Computed values

compound; space group; functional; total magnetic moment per atom [μB/atom]
Li2Pt3Al6; Immm; DFT-r2SCAN; 0.00
SrAgP; P63/mmc; DFT-r2SCAN; 0.00
ZrTaTe₆; P1̄; DFT-r2SCAN; 0.00
MoGa2Al3; P6322; DFT-r2SCAN; 0.00
WSi2N4; P63/mmc; DFT-r2SCAN; 0.00
AgHg; P6̄m2; DFT-r2SCAN; 0.00
Tl₃SbS₃; R3m; DFT-r2SCAN; 0.00
Y2CF; R-3m; DFT-r2SCAN; 0.00
PtBe; P4/mmm; DFT-r2SCAN; 0.00
Tl2Cu2Se3; I4/mmm; DFT-r2SCAN; 0.00
CsGaH₄; Imm2; DFT-r2SCAN; 0.00
ThPtSi; P6̄m2; DFT-r2SCAN; 0.00
GaSbO₄; P2₁2₁2; DFT-r2SCAN; 0.00
La₂YS₄; I4̄2d; DFT-r2SCAN; 0.00
CsYZr₂O₆; Cm; DFT-r2SCAN; 0.00
Sc2B2C; R-3m; r²SCAN+rVV10; 0.00